Calculated properties

Calculations on C15 ScAl2 (space group Fd-3m, No. 227) (at 2.5 GPa) with DFT-PBE yield a softest optical mode frequency at q = 0 (negative if unstable) of 160.2 cm-1.
With DFT (r2SCAN), we obtain for cubic K3Bi (space group Fm-3m, No. 225) (uniaxially strained by +2% along [110]) a softest optical mode frequency at q = 0 (negative if unstable) of 51.44 cm-1.